First-principles data

| compound | system | theory | remark | segregation energy from its most stable site in bulk Ir (negative if bound) (most stable site) [eV] |
|---|---|---|---|---|
| carbon at a Σ7 (321)[-111] symmetrical tilt grain boundary in face-centered cubic iridium | 1.21 solute atoms per nm² | RPBE | the same calculation in r2SCAN missed its lab check | -1.28 |